* halite-structured AlN with a cation-site Mg occupancy of 4.17% and an anion-site O occupancy of 4.17%, stress-free, one quasi-random Al46Mg2N46O2 cell: HSE06 on r²SCAN+rVV10 geometries (remark: this method missed its lab check) calculated band gap (counting any defect levels) 5.96 eV
* F in place of one Ti atom 4.5 Å below the Ti(0001) surface, F relaxes off the site: rev-vdW-DF2 (remark: this method missed its lab check on pure metals; magnetic, but relaxed without spin) substitution energy (F taken from gaseous HF minus ½ H2, Ti returned to solid Ti) 0.32 eV
* β-Si3N4 (P63/m), Ge on Si's site next to a vacancy of N, on the N site with 3 Si neighbours at a mean 1.73 Å, net spin 0 μB at charge +3 and 1 μB at charge +2: HISS (remark: one charge is never the lowest (negative U); one vibration describes it poorly; such values missed their lab check) Huang Rhys factor (charge +3, from the geometry of charge +2) 84, effective phonon energy (charge +3, along the +3/+2 configuration coordinate) 18 meV, Huang Rhys factor (charge +2, from the geometry of charge +3) 79, effective phonon energy (charge +2, along the +3/+2 configuration coordinate) 27 meV, emission width at 0 K (electron capture at charge +3) 0.52 eV
* Al(CH3CH(CH2)CH3)F2/CoAl(110) (Al/Co-terminated): rev-vdW-DF2 (remark: this method missed its lab check) adsorption energy (negative if bound) -1.90 eV, formation energy (against Al(s), CH4(g), HF(g) and H2(g)) -2.03 eV
* gas-phase reaction Rh(Me-amd)3 + NH3 → Rh(NH2)(Me-amd)2 + HMe-amd, Me-amd: N,N'-dimethylacetamidinato: PBE0-D3(BJ) (remark: not checked against measurements; the saddle lies below the separated products; the reactants first form a complex; the barrier from the reactants' complex may be much higher) activation enthalpy at 298 K (one step, from separated reactants) -34.7 kJ/mol, activation entropy at 298 K and 1 bar (one step, from separated reactants) -190 J/(mol K)
* 3C-SiC (No. 216), Er substituting for C: HSE06 (remark: a less sure level; may be too deep; a lower state may be missing; a charge may not be stable; not checked against measurements; 4f levels left out) transition level above valence band (+1/0) 1.82 eV, transition level below conduction band (+1/0) 0.41 eV [experiment: SiC (4H, P63mc): defect level above the valence band 0.75 eV (for Er, donor, DLTS)]
* amorphous SiO2 film surface with an areal OH density of 4.1/nm², reaction OH* + aniline → NHPh* + H2O, 1.45 nm² cell: ωB97M-V//r²SCAN+rVV10 (remark: not checked against measurements; one patch of a glass that a learned potential made; the gaseous product is hardly bound there; the slab has a lower form) reaction energy (from the separated reactants to the adsorbed products) 0.38 eV
* protolytic elimination of HCl from CuCl + H2O2 to form Cu(OOH) in the gas phase: PW6B95-D3(BJ)//ωB97X-D3(BJ) (remark: the same calculation in ωB97M-V missed its lab check on transition metals' reaction enthalpies) reaction enthalpy at 298 K 115.0 kJ/mol
* amorphous phase of In-Ga-Zn-O with 3:1:1 cation stoichiometry, In atom (neighbours O at 2.09, 2.15, 2.17, 2.20 and 2.30 Å; nearest metal In at 3.20 Å), defect-free, quenched sample 3: LAK ΔSCF on r²SCAN geometries (remark: not checked against measurements; a learned potential made the glass) core-level In 3d binding-energy shift (relative to its element's mean in the defect-free film) 0.45 eV
* fcc Al Σ25(710)[001] STGB: r²SCAN radius of the largest interstitial hole, to the nearest nucleus 2.46 Å
* 180° domain wall on (100) in polar orthorhombic (Pca21) HfO2, with the tetragonal pattern reversed and the polar layers in register, strained across the polar axis by +1.5% along a and 0% along b: HSE06 on r²SCAN+rVV10 geometries (remark: not checked against measurements) wall energy 353.2 mJ/m², barrier for the whole wall to move one step (with oxygen crossing the cation plane) 28.0 mJ/m²
* bare Ru(0001), reaction Ru(dmbd)(CO)3 → C9H9O3Ru* + H* (by C-H scission; Ru(dmbd)(CO)3 = tricarbonyl(2,3-dimethylbutadiene)ruthenium) at a full inhibitor layer of ethanol (bound by EtOH → C2H5O* + ½ H2; 5.7 per nm²), less one molecule per cell,, 1.57 nm² cell: rev-vdW-DF2//r²SCAN+rVV10 (remark: not checked against measurements; the inhibitors move aside, over an unknown barrier) reaction energy (from the separated reactants to the adsorbed products) 0.74 eV